DFT results

UOS (P4/nmm) / r²SCAN / nearest-neighbour U–O distance 2.35 Å / nearest-neighbour U–S distance 2.93 Å
Ba3PdP (P21/c) / r2SCAN+rVV10 / Pd–Pd nearest-neighbor distance 2.96 Å / nearest-neighbour Ba–Pd distance 3.12 Å / nearest-neighbour Ba–P distance 3.20 Å
A15 Ti<sub>3</sub>Hg / r²SCAN / Ti–Ti nearest-neighbor distance 2.59 Å / nearest-neighbour Ti–Hg distance 2.89 Å
ZnAuO<sub>2</sub> (P-1) / r²SCAN / nearest-neighbour Au–O distance 2.01 Å / nearest-neighbour Zn–O distance 2.01 Å
K<sub>2</sub>Cu<sub>2</sub>AuI<sub>6</sub> (C2/m) / r2SCAN+rVV10 / nearest-neighbour Cu–I distance 2.50 Å / nearest-neighbour Au–I distance 2.77 Å / nearest-neighbour K–I distance 3.46 Å
Ta<sub>2</sub>Pd<sub>9</sub>Cu (P4/mmm) / r²SCAN / nearest-neighbour Ta–Pd distance 2.66 Å / Pd–Pd nearest-neighbor distance 2.74 Å / nearest-neighbour Pd–Cu distance 2.77 Å
Mn<sub>3</sub>Ni<sub>2</sub>Pt<sub>3</sub> (Immm) / r²SCAN / nearest-neighbour Mn–Ni distance 2.53 Å / nearest-neighbour Ni–Pt distance 2.59 Å / nearest-neighbour Mn–Pt distance 2.68 Å
Ca<sub>3</sub>Pt<sub>2</sub>Ga<sub>4</sub> (C2/m) / r²SCAN / nearest-neighbour Pt–Ga distance 2.49 Å / nearest-neighbour Ca–Pt distance 3.09 Å / nearest-neighbour Ca–Ga distance 3.10 Å
KBiVCl<sub>6</sub> (P-31c) / r2SCAN+U+rVV10 / nearest-neighbour V–Cl distance 2.51 Å / nearest-neighbour Bi–Cl distance 2.72 Å / nearest-neighbour K–Cl distance 3.08 Å
Li<sub>4</sub>MnSc<sub>3</sub>S<sub>8</sub> (R-3m) / r²SCAN / nearest-neighbour Mn–S distance 2.51 Å / nearest-neighbour Sc–S distance 2.57 Å / nearest-neighbour Li–S distance 2.62 Å
Ni<sub>4</sub>Pd<sub>5</sub> (I4/mmm) / r²SCAN / Ni–Ni nearest-neighbor distance 2.45 Å / nearest-neighbour Ni–Pd distance 2.60 Å / Pd–Pd nearest-neighbor distance 2.61 Å
PbIn<sub>2</sub>SnCl<sub>6</sub> (R3) / r2SCAN+rVV10 / nearest-neighbour Sn–Cl distance 2.67 Å / nearest-neighbour Pb–Cl distance 2.78 Å / nearest-neighbour In–Cl distance 3.00 Å
K<sub>4</sub>Zn<sub>2</sub>SnGe (Amm2) / r²SCAN / nearest-neighbour Zn–Ge distance 2.39 Å / nearest-neighbour Zn–Sn distance 2.59 Å / K–K nearest-neighbor distance 3.50 Å / nearest-neighbour K–Ge distance 3.60 Å
BaCuF<sub>4</sub> (I4/mcm) / r2SCAN+U / nearest-neighbour Cu–F distance 1.89 Å / nearest-neighbour Ba–F distance 2.66 Å
La<sub>4</sub>RhSi (C2/c) / r²SCAN / nearest-neighbour La–Rh distance 2.77 Å / nearest-neighbour La–Si distance 3.17 Å
LaTaAsO (P4/nmm) / r²SCAN / nearest-neighbour La–O distance 2.37 Å / nearest-neighbour Ta–As distance 2.68 Å
Ti<sub>2</sub>Cr<sub>3</sub>Si<sub>4</sub> (P2<sub>1</sub>/c) / r²SCAN / nearest-neighbour Cr–Si distance 2.35 Å / nearest-neighbour Ti–Si distance 2.57 Å
YMgSn<sub>2</sub> (I-42m) / r²SCAN / Sn–Sn nearest-neighbor distance 2.95 Å / nearest-neighbour Mg–Sn distance 3.02 Å / nearest-neighbour Y–Sn distance 3.13 Å
C<sub>4</sub>H<sub>4</sub>CoN<sub>2</sub>O<sub>6</sub>V<sub>2</sub> (C2/c) / r2SCAN+rVV10 / nearest-neighbour C–H distance 1.08 Å / nearest-neighbour C–N distance 1.33 Å / nearest-neighbour V–O distance 1.64 Å / nearest-neighbour Co–O distance 1.94 Å
Rb<sub>2</sub>PbCl<sub>4</sub>F<sub>2</sub> (C2/m) / r2SCAN+rVV10 / nearest-neighbour Pb–F distance 2.10 Å / nearest-neighbour Pb–Cl distance 2.52 Å / nearest-neighbour Rb–F distance 2.75 Å
K2Na4Co2O5 (P42/mnm) / r2SCAN+U / nearest-neighbour Co–O distance 1.81 Å / nearest-neighbour Na–O distance 2.26 Å / nearest-neighbour K–O distance 2.71 Å
Sr<sub>2</sub>MgGa<sub>4</sub>Ge<sub>3</sub> (P-4m2) / r²SCAN / nearest-neighbour Ga–Ge distance 2.64 Å / nearest-neighbour Mg–Ga distance 2.74 Å / nearest-neighbour Sr–Ga distance 3.41 Å
Pd<sub>6</sub>Ag<sub>5</sub>Sb (Immm) / r²SCAN / nearest-neighbour Pd–Sb distance 2.65 Å / nearest-neighbour Pd–Ag distance 2.72 Å
Cs2RbHoCl6 (P21/c) / r2SCAN+rVV10 / nearest-neighbour Ho–Cl distance 2.61 Å / nearest-neighbour Rb–Cl distance 3.13 Å / nearest-neighbour Cs–Cl distance 3.45 Å